{"compound": "CdMn3N", "space_group": "Pm-3m", "method": "PET-OMat-S (machine-learned potential)", "remark": "not the ground state", "E_f [eV/atom]": -0.15}
{"compound": "AsN3Zn2", "space_group": "Cmc21", "method": "r²SCAN+D4", "E_f [eV/atom]": -0.16}
{"compound": "hR24-WB3", "space_group": "R-3m", "method": "DFT-LDA", "E_f [eV/atom]": -0.33}
{"compound": "S5SeSn2Zr", "space_group": "Cm", "method": "DFT-LDA", "E_f [eV/atom]": -0.88}
{"compound": "Re2STe3", "space_group": "P-3m1", "method": "r²SCAN+rVV10", "E_f [eV/atom]": 0.09}
{"compound": "HfSe6SnTi", "space_group": "Cm", "method": "r²SCAN+rVV10", "remark": "doubtful: it includes the strain energy of another functional's geometry", "E_f [eV/atom]": -1.06}
{"compound": "VTiSn2C4", "space_group": "P3m1", "method": "r2SCAN meta-GGA", "E_f [eV/atom]": 0.38}
{"compound": "CsRb2Ir3Se6", "space_group": "Cm", "method": "r²SCAN-L", "remark": "doubtful: it includes the strain energy of another functional's geometry", "E_f [eV/atom]": -0.69}
{"compound": "A15 Cr3Ir", "method": "DFT-LDA", "E_f [eV/atom]": -0.08}
{"compound": "L10 IrTa", "method": "SCAN", "E_f [eV/atom]": -0.73}
{"compound": "As5Nb2P3Ta2", "space_group": "P1", "method": "r²SCAN+rVV10+SOC", "remark": "doubtful: it includes the strain energy of another functional's geometry", "E_f [eV/atom]": -0.65}
{"compound": "CoGa2", "space_group": "P4/mmm", "method": "r2SCAN meta-GGA", "E_f [eV/atom]": -0.22}